Computed values

Formula & System & Method & Shortest Y-Mo distance [Å] \\
\hline
single Y adatom on suspended single-layer 1H-MoS$_{2}$ in which one vertical S pair is replaced by O & at the minimum-energy position & r²SCAN+rVV10 & 3.03 \\